Calculated properties

* a-Si₃N₄ slab terminated by NH₂ (4.3 nm⁻²) and NH (4.3 nm⁻²), reaction [CH3O3S]* + Ru(EtCp)2 → EtCp* + [CH3O3S]Ru(EtCp) (Ru(EtCp)2 = bis(ethylcyclopentadienyl)ruthenium) at a full inhibitor layer of methanesulfonic acid (bound by MeSO3H + NH2* → CH3SO3* + NH3; 3.4 per nm²), in-plane cell area 1.16 nm²: optB88-vdW//r2SCAN+rVV10 (remark: not checked against measurements; from a constrained structure, not a true saddle; its edge-sharing tetrahedra may be unusually reactive; one patch of a glass that a learned potential made; the slab has a lower form) energy of the transition state with respect to the separated reactants 4.93 eV, surface reaction barrier starting from the adsorbed state 5.92 eV
* a-SiO₂ (4.1 OH/nm²), reaction O-[C3H9Si]* + Zr(NMe2)4 → O-Zr(NMe2)3* + [C3H9Si]NMe2 (Zr(NMe2)4 = tetrakis(dimethylamido)zirconium) at a full inhibitor layer of (dimethylamino)trimethylsilane (bound by SiMe3(NMe2) + H* → SiC3H9* + C2H7N; 2.8 per nm²), less one molecule per cell,, in-plane cell area 1.45 nm²: HSE06-D3(BJ)//r2SCAN+rVV10 (remark: not checked against measurements; one patch of a glass that a learned potential made; the slab has a lower form) energy of the transition state with respect to the separated reactants 1.58 eV, surface reaction barrier starting from the adsorbed state 2.43 eV, reaction energy from the separated reactants to the adsorbed products 0.19 eV, reaction energy from the separated reactants to the separated products -0.59 eV
* bare TiN(100) surface, reaction [CH3O]* + Ru(EtCp)2 → EtCp* + [CH3O]Ru(EtCp) (Ru(EtCp)2 = bis(ethylcyclopentadienyl)ruthenium) at a full inhibitor layer of trimethoxy(propyl)silane (bound by Si(nPr)(OMe)3 → SiC5H13O2* + CH3O*; 1.7 per nm²), less one molecule per cell,, in-plane cell area 1.78 nm²: rev-vdW-DF2//r2SCAN+rVV10 (remark: not checked against measurements; an unconfirmed saddle; its electronic state is in doubt) energy of the transition state with respect to the separated reactants 1.60 eV, surface reaction barrier starting from the adsorbed state 2.43 eV
* pristine Ru(0001), reaction Ru(PhEt)(Et-chd) → Ru(PhEt)* + Et-chd* (Ru(PhEt)(Et-chd) = (1-ethyl-1,4-cyclohexadiene)(ethylbenzene)ruthenium) at a full inhibitor layer of acetylacetone (enol) (bound by Hacac → C5H7O2* + ½ H2; 2.5 per nm²), less one molecule per cell,, in-plane cell area 1.57 nm²: r2SCAN+rVV10 (remark: not checked against measurements; from a constrained structure, not a true saddle; the inhibitors move aside, over an unknown barrier) energy of the transition state with respect to the separated reactants 1.54 eV, surface reaction barrier starting from the adsorbed state 2.82 eV, inhibitor-induced shift in transition-state energy (inhibited minus uninhibited surface, each at its best site) 3.65 eV
* a-HfO₂ (6.7 OH/nm²), reaction O-H* + TiCl4 → O-TiCl3* + HCl, in-plane cell area 1.19 nm²: r2SCAN+rVV10 (remark: this method missed its lab check on barriers; one patch of a glass that a learned potential made) energy of the transition state with respect to the separated reactants -1.36 eV
* bare Mo(110), reaction Mo(CO)6 → Mo(CO)6* (between the inhibitors) at a full inhibitor layer of butylamine (bound by BuNH2 → C4H10N* + ½ H2; 5.9 per nm²), less one molecule per cell,, 1.54 nm² cell: r2SCAN+rVV10 (remark: not checked against measurements; the top may be a constrained point on the way into the layer) energy of the transition state with respect to the separated reactants 1.05 eV
* bare W(110), reaction Mo(CO)6 → Mo(CO)6* (between the inhibitors) at a full inhibitor layer of 2,2,6,6-tetramethyl-3,5-heptanedione (enol) (bound by Hthd → C11H19O2* + ½ H2; 1.3 per nm²), 1.48 nm² cell: r2SCAN+rVV10 (remark: not checked against measurements; the top may be a constrained point on the way into the layer) energy of the transition state with respect to the separated reactants 0.55 eV
* a-Al₂O₃ (7.2 OH/nm²), reaction [C6H5N]H* + HfCl4 → [C6H5N]HfCl3* + HCl at a full inhibitor layer of aniline (bound by aniline + OH* → C6H6N* + H2O; 4.5 per nm²), less one molecule per cell,, in-plane cell area 1.11 nm²: ωB97M-V//r2SCAN+rVV10 (remark: not checked against measurements; one patch of a glass that a learned potential made; the slab has a lower form) energy of the transition state with respect to the separated reactants -0.07 eV, surface reaction barrier starting from the adsorbed state 1.80 eV, reaction energy from the separated reactants to the adsorbed products -0.34 eV, reaction energy from the separated reactants to the separated products -0.73 eV
* hydroxylated monoclinic ZrO₂(1̄11) facet bearing 4.5 bridging OH groups per square nanometer, reaction O-H* + Ru(tmm)(CO)3 → O-Ru(CO)3(tmm·H)* (Ru(tmm)(CO)3 = tricarbonyl(trimethylenemethane)ruthenium) at a full inhibitor layer of acetic acid (bound by AcOH + OH* → C2H3O2* + H2O; 4.5 per nm²), less one molecule per cell,, in-plane cell area 1.33 nm²: optB88-vdW//r2SCAN+rVV10 (remark: not checked against measurements) energy of the transition state with respect to the separated reactants 0.87 eV, surface reaction barrier starting from the adsorbed state 1.91 eV, inhibitor-induced shift in transition-state energy (inhibited minus uninhibited surface, each at its best site) 0.74 eV, reaction energy from the separated reactants to the adsorbed products -0.01 eV